DD-r2SCAN gives the Te_O defect in baddeleyite-type HfO2 (at the O site with 3 Hf neighbors (average distance 2.08 Å), spin moment 1 μB in the +1 charge state and 0 μB in the 0 charge state) (remark: it has rearranged away from the named sites; one charge is never the lowest (negative U); such values missed their lab check) an E_rel (q = +1, from the q = 0 geometry) of 1.00 eV, a HR factor, q = +1, starting at the q = 0 geometry of 37, an effective harmonic phonon energy of the q = +1 potential energy curve in the +1/0 configuration coordinate diagram of 21 meV, an E_rel (q = 0, from the q = +1 geometry) of 1.16 eV, a HR factor, q = 0, starting at the q = +1 geometry of 42 and an effective harmonic phonon energy of the q = 0 potential energy curve in the +1/0 configuration coordinate diagram of 23 meV.
HISS predicts that C on O's site in alpha-quartz SiO2 (P3221) (net spin 2 μB at charge 0 and 1 μB at charge -1) (remark: such values missed their lab check) has an E_rel (q = 0, from the q = -1 geometry) of 1.35 eV, a HR factor, q = 0, starting at the q = -1 geometry of 26, an effective harmonic phonon energy of the q = 0 potential energy curve in the 0/-1 configuration coordinate diagram of 44 meV, an E_rel (q = -1, from the q = 0 geometry) of 1.33 eV, a HR factor, q = -1, starting at the q = 0 geometry of 26 and an effective harmonic phonon energy of the q = -1 potential energy curve in the 0/-1 configuration coordinate diagram of 43 meV.
HSE06 predicts that the Pd_Ga defect in wurtzite GaN (P6_3mc) (net spin moment: 2 μB for charge +1, 3 μB for charge 0) (remark: such values missed their lab check) has an E_rel (q = +1, from the q = 0 geometry) of 0.46 eV, a HR factor, q = +1, starting at the q = 0 geometry of 9.3, an effective harmonic phonon energy of the q = +1 potential energy curve in the +1/0 configuration coordinate diagram of 40 meV, an E_rel (q = 0, from the q = +1 geometry) of 0.52 eV, a HR factor, q = 0, starting at the q = +1 geometry of 10 and an effective harmonic phonon energy of the q = 0 potential energy curve in the +1/0 configuration coordinate diagram of 42 meV.
DD-r2SCAN predicts that S on Si's site next to Sn on Si's site in diamond cubic Si (Fd-3m) (net spin 0 μB at charge +2 and 1 μB at charge +1) (remark: such values missed their lab check) has an E_rel (q = +2, from the q = +1 geometry) of 0.04 eV, a HR factor, q = +2, starting at the q = +1 geometry of 1.7, an effective harmonic phonon energy of the q = +2 potential energy curve in the +2/+1 configuration coordinate diagram of 23 meV, an E_rel (q = +1, from the q = +2 geometry) of 0.04 eV, a HR factor, q = +1, starting at the q = +2 geometry of 1.6 and an effective harmonic phonon energy of the q = +1 potential energy curve in the +2/+1 configuration coordinate diagram of 22 meV.
r2SCAN predicts that the Fe_i defect in beta-Si3N4 (net spin moment: 4 μB for charge +2, 3 μB for charge +1) (remark: such values missed their lab check) has an E_rel (q = +2, from the q = +1 geometry) of 0.56 eV, a HR factor, q = +2, starting at the q = +1 geometry of 6.5, an effective harmonic phonon energy of the q = +2 potential energy curve in the +2/+1 configuration coordinate diagram of 71 meV, an E_rel (q = +1, from the q = +2 geometry) of 0.56 eV, a HR factor, q = +1, starting at the q = +2 geometry of 6.5 and an effective harmonic phonon energy of the q = +1 potential energy curve in the +2/+1 configuration coordinate diagram of 71 meV.